Computed values

DFT-PBEsol predicts that tetragonal Al3 As2 P1 (#119) (remark: doubtful) has a CBM effective mass of 0.32 m₀. DFT-PBE predicts that triclinic Al2 Ga1 In1 N12 Sc8 (#2) (remark: doubtful) has a CBM effective mass of 0.41 m₀. DFT-PBE gives a 2D sheet of Bi1 Sb2 Sc1 Se2 Te4 a CBM effective mass of 0.17 m₀. DFT-r2SCAN gives GeBi2Te4 (R3m) (remark: doubtful) a CBM effective mass of 0.35 m₀. DFT (LDA) predicts that orthorhombic O1 P2 Si2 (#36) has a CBM effective mass of 0.48 m₀. DFT-PBEsol predicts that orthorhombic bismuth(III) oxybromide (#62) has a CBM effective mass of 0.58 m₀. DFT-PBEsol gives orthorhombic Bi1 O2 Sc1 Se1 (#63) a CBM effective mass of 0.51 m₀. DFT-PBEsol predicts that trigonal S2 Se1 Te3 Zn6 (#157) has a CBM effective mass of 0.11 m₀. DFT-PBEsol predicts that Ga2InAlO6 (Cm) has a CBM effective mass of 0.25 m₀. DFT-PBEsol gives orthorhombic Ge1 Hf2 O6 (#21) a CBM effective mass of 0.63 m₀. WC predicts that trigonal Bi1 O6 Sb1 Sr1 (#149) has a CBM effective mass of 0.40 m₀. DFT (LDA) gives monoclinic Ge2 O6 Ti1 (#5) (remark: doubtful) a CBM effective mass of 1.42 m₀. DFT-r2SCAN predicts that monoclinic Al4 N6 Sc1 Y1 (#8) has a CBM effective mass of 0.44 m₀. rSCAN predicts that monoclinic Al4 As1 P1 Sb2 (#6) has a CBM effective mass of 0.35 m₀. GLLB-SC gives a 2D sheet of Ga3 S1 Sb3 Se6 Te2 a CBM effective mass of 0.31 m₀. PBEsol+D3(BJ)-ATM predicts that rhombohedral Ga3 In1 P3 Sb1 (#160) has a CBM effective mass of 0.12 m₀.